With r2SCAN, we obtain for Ruddlesden–Popper La2Li2O10Ti3 a density of 5.06 g cm⁻³, a decomposition energy (negative if stable) of 15 meV atom⁻¹ and a cohesive energy Ec of 6.50 eV atom⁻¹.
With r2SCAN, we obtain for Cu4Pd3 [No. 166] a density of 10.11 g cm⁻³, a cohesive energy Ec of 3.92 eV atom⁻¹ and a total DOS at the Fermi energy of 0.40 per eV per atom.